Task: estimate the r2SCAN+rVV10 result for the reaction AlCl3(py)* + pyridine(g) → AlCl3(py)2* (py = pyridine) at a top Al atom (originally bonded to 3 O) on unmodified α-Al$_{2}$O$_{3}$(0001) surface (surface area of 1.37 nm² per cell) (remark: not checked against measurements; a state may be metastable; crowded by its periodic images).
Answer: reaction energy of the ligand's uptake -1.02 eV

Q: What does r2SCAN give for the Al-for-In substitution with H introduced near the bixbyite In$_{2}$O$_{3}$(001)/amorphous Al$_{2}$O$_{3}$ heterointerface (located in bixbyite-type In$_{2}$O$_{3}$ at a distance of 3.7 Å from interface 1) (remark: one site in one model; not checked against measurements)?
A: The binding energy (positive if bound) relative to a free H atom (Fermi level at the VBM of bixbyite In2O3) is 4.45 eV, the binding energy (positive if bound) relative to a free H atom (Fermi level at mid-gap of bixbyite In2O3) is 3.62 eV and the binding energy (positive if bound) relative to a free H atom (Fermi level at the CBM of bixbyite In2O3) is 2.78 eV.

Task: estimate the PBE0-D3(BJ)//ωB97X-D3(BJ) result for the gas-phase dissociative electron attachment e⁻ + Re(O)Me → ReO⁻ + CH3 (remark: not checked against measurements).
Answer: thermochemical threshold energy at 0 K 1.81 eV

Q: What does HSE06 give for F on O's site in a stack of amorphous Ta2O5 between TiN(001) electrodes with 5.2 more O per nm² (2.0 Å from the electrode's outer plane at interface 1, at a site bonded to 1 Ta + 1 Ti, 8.6×10¹³ per cm²) (remark: one site in one model)?
A: The number of Bader electrons that the electrode gains from the defect is 0.36 and the Bader charge of the F atom is -0.78 e.

Task: estimate the HSE06 on r2SCAN geometries result for a Ga atom (bonded to 4 O at 1.80 to 1.91 Å) (the higher in coupling of 2 such) in amorphous InGaZnO$_{4}$ generated with a cooling rate of 270 K/ps (sample 1, generated by quenching, no defect introduced) (remark: such values missed their lab check; a learned potential made the glass).
Answer: quadrupole coupling C_Q of ⁷¹Ga 24.2 MHz

Q: What does LDA on PBEsol geometries give for a random distribution of zirconium vacancies in ZrN (Fm$\bar{3}$m, no. 225) (Zr-site fraction 24%, overall site fraction 12.0/100)?
A: The density of states at the Fermi level is 0.085 states/(eV atom).

Q: What does RPBE//rev-vdW-DF2 give for Sc7Cl12 (R-3) (remark: not checked against measurements; has imaginary modes; open d shells are described poorly without a U)?
A: The formation energy is -1.68 eV per atom.

Q: What does LAK on r2SCAN geometries give for Ia-3 In$_{2}$O$_{3}$ with 9.5×10²⁰ Tl atoms/cm³ occupying 3.12% of the In positions (neutral impurity under periodic boundary conditions, site surrounded by 6 O, site-symmetry group 2, cell held at the undoped r2SCAN lattice, without spin-orbit coupling) (remark: not checked against measurements; another form is close in energy, and other methods may prefer it)?
A: The shift on doping of the lowest level into which the valence band edge splits is -0.002 eV, the spectral weight of the lowest level into which the valence band edge splits is 73 %, the shift on doping of the second-lowest level into which the valence band edge splits is 0.063 eV and the spectral weight of the second-lowest level into which the valence band edge splits is 22 %.